Calculated properties

Q: What does PET-OMat-S (machine-learned potential) give for tetragonal VTiO4 (I-4m2)?
A: The c11 is 109.1 GPa, the c12 is 329.2 GPa, the c13 is 128.8 GPa, the c33 is 189.2 GPa and the c44 is 45.13 GPa.

Q: What does PET-OMat-S+D3(BJ) (machine-learned potential) give for CdSnS2 (R3m)?
A: The c11 is 15.92 GPa, the c12 is -6.36 GPa, the c13 is -1.97 GPa, the c33 is 23.31 GPa and the c44 is 0.25 GPa.

Task: estimate the PBE result for tetragonal LiI3O8 (P-4).
Answer: c11 27.99 GPa, c12 26.29 GPa, c13 10.54 GPa, c33 34.74 GPa, c44 9.05 GPa and frequency of the highest optical mode at Γ in the computed cell 775.6 cm⁻¹

Q: What does PET-OMat-S (machine-learned potential) give for tetragonal NiCuBaAs2 (I-4m2)?
A: The c11 is 110.2 GPa, the c12 is 21.83 GPa, the c13 is 47.96 GPa, the c33 is 50.03 GPa and the c44 is -0.70 GPa.